{"formula": "stannite CuZn2InSe4", "case": "at p = 1 GPa", "xc": "GGA-PBE", "lattice constant a [Å]": 5.768, "cell parameter along the c axis [Å]": 11.56, "volumetric mass density [g/cm³]": 5.395, "average nearest-neighbor distance ⟨dNN⟩ [Å]": 2.461, "shortest bond length from Se to its first coordination sphere [Å]": 2.420, "longest Se bond length in the first coordination shell [Å]": 2.625}
{"formula": "CuPt-type In0.5Al0.5P", "case": "at p = 1 GPa", "xc": "GGA-PBEsol", "lattice constant a [Å]": 3.992, "cell parameter along the c axis [Å]": 19.58, "volumetric mass density [g/cm³]": 3.756, "average nearest-neighbor distance ⟨dNN⟩ [Å]": 2.398, "shortest bond length from In to its first coordination sphere [Å]": 2.490, "longest In bond length in the first coordination shell [Å]": 2.535}
{"formula": "HfSnS4", "case": "sheet", "xc": "GGA-PBEsol", "lattice constant a [Å]": 3.612, "length of lattice vector b [Å]": 6.342, "average nearest-neighbor distance ⟨dNN⟩ [Å]": 2.540, "z_max − z_min of the atomic positions [Å]": 2.925, "shortest bond length from S to its first coordination sphere [Å]": 2.533, "longest S bond length in the first coordination shell [Å]": 2.612}
{"formula": "ordered In0.2Al0.8Sb", "sg": "R3m", "xc": "r²SCAN", "lattice constant a [Å]": 4.426, "cell parameter along the c axis [Å]": 54.14, "volumetric mass density [g/cm³]": 4.510, "average nearest-neighbor distance ⟨dNN⟩ [Å]": 2.686, "shortest bond length from In to its first coordination sphere [Å]": 2.771, "longest In bond length in the first coordination shell [Å]": 2.826}
{"formula": "Na2Re2AsP", "sg": "P4mm", "case": "biaxially strained by +1.5% in the (001) plane", "xc": "GGA-PBE", "lattice constant a [Å]": 4.026, "cell parameter along the c axis [Å]": 7.113, "volumetric mass density [g/cm³]": 7.552, "average nearest-neighbor distance ⟨dNN⟩ [Å]": 2.657, "shortest bond length from As to its first coordination sphere [Å]": 2.550, "longest As bond length in the first coordination shell [Å]": 2.550}
{"formula": "Sc3GaAlN5", "sg": "I4mm", "case": "biaxially strained by -1.5% in the (001) plane", "xc": "r²SCAN", "lattice constant a [Å]": 3.065, "cell parameter along the c axis [Å]": 22.08, "volumetric mass density [g/cm³]": 4.830, "average nearest-neighbor distance ⟨dNN⟩ [Å]": 2.138, "shortest bond length from Al to its first coordination sphere [Å]": 2.093, "longest Al bond length in the first coordination shell [Å]": 2.167}
{"formula": "Ca2TiNbO6", "sg": "P4/mmm", "xc": "GGA-PBE", "lattice constant a [Å]": 3.958, "cell parameter along the c axis [Å]": 7.922, "volumetric mass density [g/cm³]": 4.240, "average nearest-neighbor distance ⟨dNN⟩ [Å]": 2.110}
{"formula": "SnSi2CGe2", "sg": "Imm2", "case": "biaxially strained by +1.2% in the (010) plane", "xc": "GGA-PBE", "lattice constant a [Å]": 3.883, "length of lattice vector b [Å]": 11.25, "cell parameter along the c axis [Å]": 5.484, "volumetric mass density [g/cm³]": 4.605, "average nearest-neighbor distance ⟨dNN⟩ [Å]": 2.145, "shortest bond length from C to its first coordination sphere [Å]": 1.897}